Computed values

formula & case & method & remark & defect-induced increase in the s-electron population of the atom's sphere \\
\hline
amorphous form of InGaZnO$_{4}$ & In atom (with a share of the trapped electrons; neighbours O at 2.11, 2.17 and 2.25 Å; nearest metal Zn at 2.56 Å; 3.93 Å from the defect) at interstitial H (charge -1; as a hydroxyl; nearest metals Ga at 2.3 Å, In at 2.4 Å, Ga at 2.4 Å, Ga at 2.6 Å and In at 3.0 Å) & DFT (r2SCAN) & a learned potential made the glass; metals trap two of the electrons, and in HSE06 such forms are almost never as stable as charge +1; includes a lasting rearrangement of the glass & 0.17 \\